Simulation summary

With DFT-r2SCAN, we obtain for Re diffusing by the vacancy mechanism in ZrC (Fm-3m) (replacing zirconium, with a zirconium-site vacancy as its partner) (remark: not checked against measurements; a lower path may be missing; activation energies built on it missed their lab check) a migration energy for three-dimensional diffusion of 5.29 eV and an energy of the highest solute–vacancy exchange transition state above the lowest-energy solute–vacancy pair of 5.29 eV.
Calculations on diffusion of interstitial He in Si2N2O (Cmc2_1) (path: the lowest for long-range travel along one line, charge 0) with DFT-PBEsol (remark: not checked against measurements) yield a migration energy ΔE_m of 0.21 eV, a pressure derivative of the migration barrier, dE_m/dP of 1.4 Å3, a strain derivative of the migration barrier for biaxial strain in the (001) plane (tensile positive) of -20 meV/% and a strain sensitivity of the diffusion (migration) barrier, ∂E_m/∂ε, uniaxial stress along [100], tension positive of 5 meV/%.
With DFT-r2SCAN, we obtain for diffusion of interstitial Sb in cubic GaP (path: the lowest for long-range travel, charge +1) (remark: not checked against measurements) a migration energy ΔE_m of 1.26 eV.
Calculations on diffusion of the interstitial H along the coincidence interface of C54 TiSi2(001) with N-terminated wurtzite AlN(000-1) (coincidence cell of 4:9 surface cells, in-plane misorientation 0.1°, AlN slab strained by 2.5% and 1.9%, a axis shortest and c axis longest) with DFT-r2SCAN (remark: this method missed its lab check; an idealized interface; some host atoms leave their sites in the lowest form) yield an energy barrier to migration along [110] of 0.89 eV, an in-plane diffusion barrier normal to [110] of 0.94 eV, a migration barrier along the easiest direction, referenced to bulk of 0.50 eV and a migration barrier in the easiest direction minus the bulk's, plus the segregation energy of -0.28 eV.
With RPBE, we obtain for diffusion of the pair of substitutional P and a vacancy on Ni sites along the Σ5 (310)[001] symmetric tilt grain boundary in CsCl-type NiAl (remark: not checked against measurements; a lower path may exist) an energy barrier to migration along [001] of 1.14 eV.
With PBEsol on r2SCAN geometries, we obtain for Nb migration by the vacancy mechanism in Ti2CN (I41/amd) (an ordered alloy, on Ti's site, paired with a vacancy of Ti) (remark: not checked against measurements; activation energies built on it missed their lab check) an activation energy for migration in the [100] direction of 4.82 eV, an E_m (3D), upper bound of 5.51 eV and an energy of the highest solute–vacancy exchange transition state above the lowest-energy solute–vacancy pair of 4.82 eV.
Calculations on Fe diffusing by the vacancy mechanism in CoSi2 (Fm-3m) (replacing cobalt, with a cobalt-site vacancy as its partner) with optB86b-vdW on r2SCAN geometries (remark: not checked against measurements; an upper bound; a lower path may be missing; activation energies built on it missed their lab check) yield a migration energy for three-dimensional diffusion of 2.27 eV and an energy of the highest solute–vacancy exchange transition state above the lowest-energy solute–vacancy pair of 2.06 eV.
With PBEsol on r2SCAN geometries, we obtain for Ni diffusing by the vacancy mechanism in Au (Fm-3m) (replacing gold, with a gold-site vacancy as its partner) (remark: not checked against measurements) a migration energy for three-dimensional diffusion of 0.93 eV, an energy of the highest solute–vacancy exchange transition state above the lowest-energy solute–vacancy pair of 0.93 eV and an impurity–vacancy binding energy (positive if attractive) of 0.03 eV.